First-principles data

Q: What does r2SCAN meta-GGA give for B1 Gd1 Rh2 Si1 (I4mm)?
A: The density is 9.01 g/cm³, the energy above competing phases is 63 meV/atom, the cohesive energy is 6.05 eV/atom and the states at Fermi level is 0.34 per eV per atom.

Q: What does r2SCAN meta-GGA give for Ruddlesden-Popper Ba2ZrO4 (I4/mmm)?
A: The density is 6.02 g/cm³, the energy above competing phases is -9 meV/atom and the cohesive energy is 6.40 eV/atom.

Q: What does r2SCAN meta-GGA give for Al1 Mg1 Ni1 Sc1 (C2/m)?
A: The density is 3.72 g/cm³, the energy above competing phases is 71 meV/atom, the cohesive energy is 3.90 eV/atom and the states at Fermi level is 0.59 per eV per atom.

Task: estimate the r2SCAN+rVV10 result for Cl6 Co1 Cs2 Li1 (P-3m1).
Answer: density 3.56 g/cm³, energy above competing phases -23 meV/atom and cohesive energy 3.41 eV/atom

Task: estimate the r2SCAN meta-GGA result for GdAgF4 (I41/amd).
Answer: density 6.46 g/cm³, energy above competing phases 48 meV/atom and cohesive energy 5.02 eV/atom

Q: What does DFT (PBE) give for TaHS2 (P3m1)?
A: The density is 6.38 g/cm³, the energy above competing phases is 82 meV/atom and the cohesive energy is 4.84 eV/atom.

Q: What does DFT (PBE) give for Hf1 Mo1 Ti1 (Imma)?
A: The density is 9.77 g/cm³, the energy above competing phases is 2 meV/atom, the cohesive energy is 6.08 eV/atom and the states at Fermi level is 1.42 per eV per atom.

Task: estimate the r2SCAN+rVV10 result for Br3 Cs4 Ra1 Sb1 (R3m).
Answer: density 4.67 g/cm³, energy above competing phases 107 meV/atom and cohesive energy 2.92 eV/atom

Task: estimate the r2SCAN+rVV10 result for Cs1 S3 (P-1).
Answer: density 3.15 g/cm³, energy above competing phases -6 meV/atom and cohesive energy 3.19 eV/atom
As measured, it has a density of 3.076 g/cm³ (triclinic).

Task: estimate the DFT (PBE) result for Ni2 Si2 Zr1 (I4/mmm).
Answer: density 6.35 g/cm³, energy above competing phases -51 meV/atom, cohesive energy 5.79 eV/atom and states at Fermi level 0.56 per eV per atom

Task: estimate the r2SCAN+rVV10 result for Be3 Se4 Zn1 (I-42m).
Answer: density 4.63 g/cm³, energy above competing phases 14 meV/atom and cohesive energy 3.92 eV/atom

Task: estimate the DFT (PBE) result for Ir1 Ta3 (Pm-3n).
Answer: density 17.70 g/cm³, energy above competing phases -167 meV/atom, cohesive energy 8.42 eV/atom and states at Fermi level 0.36 per eV per atom

Q: What does r2SCAN meta-GGA give for Cs3 Pb4 Rh1 (P4/mmm)?
A: The density is 5.47 g/cm³, the energy above competing phases is 90 meV/atom, the cohesive energy is 2.60 eV/atom and the states at Fermi level is 0.68 per eV per atom.

Task: estimate the r2SCAN meta-GGA result for Mg1 Ru3 Y2 (R-3m).
Answer: density 7.49 g/cm³, energy above competing phases 55 meV/atom, cohesive energy 5.03 eV/atom and states at Fermi level 0.74 per eV per atom

Task: estimate the DFT (PBE) result for Cs2 Te1 (P4/nmm).
Answer: density 3.90 g/cm³, energy above competing phases 48 meV/atom and cohesive energy 2.28 eV/atom
Experiment gives Cs2 Te1 (Pnma) a density of 4.3 g/cm³ (pycnometric).

Q: What does r2SCAN meta-GGA give for AlB2-type TiB₂ (P6/mmm)?
A: The density is 4.52 g/cm³, the cohesive energy is 6.80 eV/atom and the states at Fermi level is 0.12 per eV per atom.
Experiment gives it a density of 4.5 g/cm³ (hexagonal, hP3) and a cohesive energy of 445 kcal/mol (derived from the formation enthalpy).

Q: What does r2SCAN meta-GGA give for Hf2MnIn (Fm-3m)?
A: The density is 10.88 g/cm³, the energy above competing phases is 193 meV/atom, the cohesive energy is 4.61 eV/atom and the states at Fermi level is 0.73 per eV per atom.

Task: estimate the r2SCAN+rVV10 result for Co1 Mn2 O4 (Imma).
Answer: density 5.28 g/cm³, energy above competing phases 38 meV/atom, cohesive energy 5.18 eV/atom and states at Fermi level 0.03 per eV per atom

Q: What does r2SCAN meta-GGA give for LiSbO3 (Pnna)?
A: The density is 5.42 g/cm³, the energy above competing phases is -51 meV/atom and the cohesive energy is 4.38 eV/atom.

Q: What does r2SCAN meta-GGA give for B2 Ru2 Th1 (Fddd)?
A: The density is 10.19 g/cm³, the cohesive energy is 6.82 eV/atom and the states at Fermi level is 0.28 per eV per atom.

Task: estimate the r2SCAN meta-GGA result for gamma-Ge3N4 (Fd-3m).
Answer: density 6.56 g/cm³, energy above competing phases 108 meV/atom and cohesive energy 4.46 eV/atom
In the lab, it shows a density of 6.57 g/cm³ (γ, spinel).

Task: estimate the r2SCAN+D4 result for Cl4 Ge1 (I-43m).
Answer: density 2.06 g/cm³ and energy above competing phases 27 meV/atom

Q: What does r2SCAN+U give for Mg4Ni2PtO8 (Pmmm)?
A: The density is 5.90 g/cm³ and the energy above competing phases is 39 meV/atom.

Q: What does DFT (PBE) give for EuRe2Ru2B4 (P-4)?
A: The density is 11.04 g/cm³, the energy above competing phases is 35 meV/atom, the cohesive energy is 6.57 eV/atom and the states at Fermi level is 0.46 per eV per atom.

Q: What does r2SCAN meta-GGA give for Be1 Fe2 Si2 (I4mm)?
A: The density is 6.02 g/cm³, the energy above competing phases is 13 meV/atom, the cohesive energy is 4.75 eV/atom and the states at Fermi level is 0.02 per eV per atom.

Q: What does r2SCAN meta-GGA give for Cu1 O3 Ta1 (C2/m)?
A: The density is 7.07 g/cm³, the energy above competing phases is 40 meV/atom and the cohesive energy is 6.35 eV/atom.

Task: estimate the r2SCAN meta-GGA result for As2 Au1 Fe1 Li2 (P-4m2).
Answer: density 6.67 g/cm³, energy above competing phases 70 meV/atom and cohesive energy 3.24 eV/atom

Q: What does r2SCAN meta-GGA give for Rh1 Ru1 V2 (Pmmm)?
A: The density is 9.42 g/cm³, the energy above competing phases is 0 meV/atom, the cohesive energy is 5.65 eV/atom and the states at Fermi level is 0.47 per eV per atom.

Q: What does r2SCAN+rVV10 give for PbCuF4 (C2/c)?
A: The density is 6.91 g/cm³, the energy above competing phases is 11 meV/atom and the cohesive energy is 4.03 eV/atom.

Q: What does r2SCAN meta-GGA give for Ca1 Li1 O4 V1 (I-4)?
A: The density is 3.14 g/cm³, the energy above competing phases is 41 meV/atom and the cohesive energy is 5.65 eV/atom.

Q: What does r2SCAN+rVV10 give for Ag2 Si1 Te3 (Imm2)?
A: The density is 5.79 g/cm³, the energy above competing phases is 40 meV/atom, the cohesive energy is 3.16 eV/atom and the states at Fermi level is 0.12 per eV per atom.

Task: estimate the r2SCAN meta-GGA result for Al4 Co1 Nb1 Zn1 (P4/mmm) (non-spin-polarized).
Answer: density 5.16 g/cm³, cohesive energy 4.24 eV/atom and states at Fermi level 0.32 per eV per atom